At the PBE level, VMnP (P4/nmm) shows a lattice parameter a of 3.462 Å, a lattice parameter c of 6.062 Å, a D_calc of 6.255 g cm⁻³, a mean nearest-neighbor separation of 2.364 Å, a shortest bond length from V to its first coordination sphere of 2.401 Å and a maximum first-shell bond length around vanadium of 2.706 Å.